Simulation summary

| Formula | Symmetry | Case | Functional | Remark | Result |
|---|---|---|---|---|---|
| Al3GaInSb5 | Imm2 | - | r²SCAN | - | hole eff. mass (directional harmonic avg.) 0.152 m0 |
| TiWTa4 | P4/mmm | - | HSE06 | - | calculated energy gap 0.0 eV |
| Hg5S4Se | Cm | - | r²SCAN | - | heat of formation -0.2 eV/atom |
| Co4YLa3 | Imm2 | - | PBEsol | - | enthalpy of mixing ΔH_mix from the P63/mmc end members LaCo and YCo 2.260 meV atom⁻¹; Poisson's ratio from the Hill-averaged bulk and shear moduli 0.369; polycrystalline longitudinal elastic wave velocity vl 3.875 km s⁻¹; speed of sound (shear waves, polycrystal) 1.768 km s⁻¹; θD^el 214.7 K |
| PbHf2SiO8 | Cmm2 | - | HSE06 | - | V/N 11 A^3/atom |
| Al2ScYN4 | P2/m | - | PBEsol | - | lowest zone-centre optic mode frequency (negative when imaginary) 120.2 1/cm |
| CrTi4 | I4/m | - | RPA@r2SCAN | - | heat of formation 0.1 eV/atom |
| AlCu | Pm-3m | +2.4% biaxial strain parallel to (001) | rSCAN | - | density of states within about 0.2 eV of the Fermi energy 0.267 states/eV per atom; average electron speed at the Fermi level 9.592 10⁵ m/s; average in-plane stress (tensile positive) -1.333 GPa |
| Ni3C | R-3c | -1% uniaxial strain along [11-20] | PBEsol | - | density of states within about 0.2 eV of the Fermi energy 0.655 states/eV per atom; total energy per atom referenced to zero strain 0.498 meV atom⁻¹; axial stress under uniaxial loading (tensile positive) -1.685 GPa |
| Zr3S2Se4 | R3 | - | MN12-L | - | calculated energy gap 1.0 eV |
| PbSr3O4 | Pm-3m | - | PBEsol | - | lowest zone-centre optic mode frequency (negative when imaginary) -141.6 1/cm; ε∞ (isotropic average) 6.121; polarization-averaged long-wavelength refractive index 2.474; ne − no 0.000 |
| CuCoPrB2 | F222 | - | PBEsol | doubtful: the cell and its end members may not have kept one structure | enthalpy of mixing ΔH_mix from the I4/mmm end members PrCo2B2 and PrCu2B2 133.8 meV atom⁻¹ |